First-principles data

Compound & Space group & System & Theory & Remark & Result \\
\hline
GeSbTe3 & R3m & sheet, 2 layers & r2SCAN-L & doubtful & density of states N(E) averaged over approximately E$_{F}$ ± 0.2 eV 0.487 states/eV per atom \\
GdB2 & - & (11-20) film, about 8 Å thick, with Sc for the outermost Gd & DFT (PBEsol) & - & density of states N(E) averaged over approximately E$_{F}$ ± 0.2 eV 0.442 states/eV per atom; spin polarization P close to the Fermi level -26.20 %; maximum local spin moment 6.992 μB \\
GeSiC(100) surface & I$\bar{4}$m2 & thickness t = 10.0 Å & r2SCAN+D3(BJ) & - & density of states N(E) averaged over approximately E$_{F}$ ± 0.2 eV 0.165 states/eV per atom \\
AuY$_{2}$Si$_{2}$(100) surface & P4/mbm & thickness t = 10.2 Å & r2SCAN+rVV10 & - & density of states N(E) averaged over approximately E$_{F}$ ± 0.2 eV 0.486 states/eV per atom \\